[GGA-PBE] MgIr2O4 in #227: electron band mass = 0.54 m_e
[GGA-PBE] ordered Ge1.5Si1.5N4 in #5: electron band mass = 0.34 m_e
[PBE+D3] ordered InSe0.5S0.5 in #31, -1.6% biaxial strain in the (001) plane: electron band mass = 0.27 m_e
[PBE+D3(BJ)] PbZnNCl in P3m1: electron band mass = 0.34 m_e
[rVV10] ScGe2SbS5 in #156 (remark: doubtful): electron band mass = 0.74 m_e
[GGA-PBE] Pb2MoWO8 in #82, -2% uniaxial strain along [110] (remark: doubtful): electron band mass = 1.27 m_e
[AM05] CdGa2O4 in #82: electron band mass = 0.27 m_e
[GGA-PBE] GeSi2O6 in #5, +2.4% biaxial strain in the (001) plane, other dimensions held: electron band mass = 0.55 m_e
[r2SCAN meta-GGA] In2ScAlN4 in #8, -1% uniaxial strain along [100]: electron band mass = 0.21 m_e
[GGA-PBEsol] Si in C2/m, +3.6% uniaxial strain along [100] (remark: doubtful: the gap is so narrow that the bands may be inverted): electron band mass = 0.26 m_e [expt.: unstrained Si (phase not stated): electron mass = 0.19 m_e (lowest value of the anisotropic mass)]
[GGA-PBE] Mg5ZnO6 in #12, -0.75% biaxial strain in the (010) plane: electron band mass = 0.33 m_e
[GGA-PBEsol] AgMgBO3 in #194: electron band mass = 0.33 m_e
[LDA (VWN)] matlockite-type SrFCl in P4/nmm: electron band mass = 0.54 m_e
[LDA+U] MnAl2O4 spinel in #227: electron band mass = 0.37 m_e
[GGA-PBE] Sr2HfZrO6 in #87, -1% biaxial strain in the (001) plane: electron band mass = 0.69 m_e
[GGA-PBE] CdI2, sheet, +2% biaxial strain in its plane: electron band mass = 0.52 m_e
[PBE+D3(BJ)] SnSSe in P3m1: electron band mass = 0.31 m_e
[GFN1-xTB (tight binding)] WSSe in #8 (remark: doubtful): electron band mass = 0.68 m_e
[vdW-DF-cx] ordered Hf0.5Zr0.5O2 in #59, -2% biaxial strain in the (001) plane: electron band mass = 0.98 m_e
[GGA-PBE] TiSiC2 in #156, at 12 GPa: electron band mass = 0.90 m_e
[LAK] Hf2TiSiO8 in #119, +3.6% shear strain between [110] and [001]: electron band mass = 1.81 m_e
[GGA-PBEsol] CsCdF2I in #47, +0.5% biaxial strain in the (001) plane: electron band mass = 0.35 m_e
[GGA-PBEsol] ZrTiO4 in P2/c, -1% biaxial strain in the (010) plane: electron band mass = 0.67 m_e
[r2SCAN meta-GGA] K2TaNbO6 in #160, -1.5% biaxial strain in the (0001) plane: electron band mass = 0.48 m_e